indium monoantimonide (110), 9.2 Å slab; rev-vdW-DF2; electron affinity 4.06 eV [observed: electron affinity = 4.59 eV (single crystal, (110) face, photoelectric threshold minus gap)]
Al₂SeS, V(Al)× (next to 1 Al and 3 Se) in a sheet, 36-atom supercell; PBEsol (remark: doubtful); work function 5.50 eV
RbCsO₂ (100) in Imm2, No. 44, 8.4 Å slab; PBE+D4; electron affinity 1.01 eV
PdPtSi₂ (010) in Pmc2₁, No. 26, 18.0 Å slab; RPBE (remark: doubtful: it includes the strain energy of another functional's geometry); E_surf 1.75 J/m²
zinc-blende HfC in F-43m, neutral Hf interstitial, 32-atom cell, Hf-rich; PBEsol; energy of formation 2.54 eV
cobalt monoboride in Pnma, No. 62; PBEsol; enthalpy of formation -0.47 eV atom⁻¹
TiSi in Cmmm, (010) surface, 8.2 Å film; PBEsol; work function 3.67 eV
Zn₂CdMgO₄ (010) in Amm2, No. 38, 3.9 Å slab; HSE06; theoretical bandgap 0.00 eV